Computed values

According to vdW-DF2, Cr2Se2Te (R3m) has a largest spin moment on one atom of 3.251 μB.

At the PBE+U level, Na7Co3V2O12 (C2) shows a largest spin moment on one atom of 2.700 μB.

According to DFT-r2SCAN, Sr7MnIr2O12 (R32) has a largest spin moment on one atom of 4.470 μB.

According to DFT-r2SCAN, CoNiV4O12 (C2) has a largest spin moment on one atom of 1.680 μB.

At the HSEsol level, HgMnTe2 (P-3m1) shows a largest spin moment on one atom of 3.734 μB.

According to PBE+U, Ca2MgV2O7 (Cmc21) has a largest spin moment on one atom of 0.970 μB.

According to DFT-HSE06, MgNiTi2O6 (R3) (-1% biaxial strain in the (0001) plane) has a largest spin moment on one atom of 1.699 μB.

According to PBE+U, FeNi5O8 (R-3m) has a largest spin moment on one atom of 4.180 μB.

According to DFT-r2SCAN, NaCrSi3O8 (Pc) has a largest spin moment on one atom of 2.810 μB.

According to PBE+U, Mg7Gd13Co4 (R3m) has a largest spin moment on one atom of 7.140 μB.

At the DFT-r2SCAN level, Rb2MgCoF6 (P4/mmm) shows a largest spin moment on one atom of 2.730 μB.

At the PBE+D3(BJ) level, VW2NbS8 (Pmm2) (uniaxial [100] strain of +2%, laterally clamped) (remark: doubtful) shows a largest spin moment on one atom of 0.853 μB.

According to DFT-HSE06, copper aluminate (Fd-3m) (in the CuGa2O4 lattice) has a largest spin moment on one atom of 0.632 μB.

According to DFT-r2SCAN, a sheet of MgFeClBr3 (+4% uniaxial strain in its plane, at right angles to a shortest lattice vector) has a largest spin moment on one atom of 3.568 μB.

At the PBE+U level, LiSnVO4 (Imma) shows a largest spin moment on one atom of 1.890 μB.

At the HSEsol level, ferrous chloride (C2/m) (remark: not the ground state) shows a largest spin moment on one atom of 3.612 μB. In the lab, FeCl2 (hexagonal, R-3m) shows an ordered moment of 4.4 μB (for Fe, neutron diffraction).

At the DFT-PBE level, LaYCo2Ge4 (Immm) shows a largest spin moment on one atom of 0.000 μB.

According to DFT-r2SCAN, PbNi3Mn4O12 (R-3) has a largest spin moment on one atom of 3.750 μB.

According to DFT-PBEsol, YGdO3 (P3m1) (-2% uniaxial strain along [1-100]) has a largest spin moment on one atom of 6.774 μB, an energy relative to the unstrained cell of 1.798 meV/atom and a uniaxial stress, positive in tension of -2.052 GPa.

According to DFT (LDA), NbMo2ReS8 (P3m1) (biaxial ε∥ = +1.5%, (0001) plane) (remark: doubtful) has a largest spin moment on one atom of 0.139 μB.

At the DFT-r2SCAN level, Cs2AgV3F12 (R-3m) shows a largest spin moment on one atom of 1.900 μB.

According to optB86b-vdW+U, MnHg2Te3 (Cm) (+1.5% shear strain between [010] and [001]) has a largest spin moment on one atom of 4.415 μB.

According to DFT-PBEsol, ordered MnTe0.5Se0.5 (R-3m) (strained +1.5% in shear between [11-20] and [0001]) has a largest spin moment on one atom of 3.880 μB, an energy relative to the unstrained cell of 0.577 meV/atom and a shear stress of 0.598 GPa.

At the DFT-r2SCAN level, MgCr3Ni4O12 (Im-3) shows a largest spin moment on one atom of 2.890 μB.

According to LDA (VWN), MgMnF4 (Cmmm) has a largest spin moment on one atom of 4.408 μB.

According to DFT-PBE, RhCoAs (Pnma) has a largest spin moment on one atom of 0.350 μB.

According to DFT-r2SCAN, chromium metaphosphate (Cc) has a largest spin moment on one atom of 2.850 μB.

At the PBE+U level, CsMnTiF6 (Imma) shows a largest spin moment on one atom of 4.680 μB.

At the DFT-r2SCAN level, K2Ag3FeO4 (Ibam) shows a largest spin moment on one atom of 3.890 μB.

According to DFT (LDA), Mg3FeTe4 (P-4m2) ((110) plane strained biaxially by +3.6%, remaining dimensions unchanged) has a largest spin moment on one atom of 2.861 μB and a mean in-plane stress, positive in tension of 2.776 GPa.

According to DFT-r2SCAN, MnO (Pmc21) has a largest spin moment on one atom of 4.277 μB. Measurements on MnO (Fm-3m) find an ordered moment of 5 μB (for Mn, neutron diffraction).

At the PBE0 level, Li7Mn4CoO12 (C2) (+2% biaxial strain in the (001) plane) (remark: not the ground state) shows a largest spin moment on one atom of 3.719 μB.